Calculated properties

r2SCAN meta-GGA gives Al8CdCaO14 (C2) (-0.75% uniaxial strain along [010]) a theoretical smallest direct gap of 4.120 eV.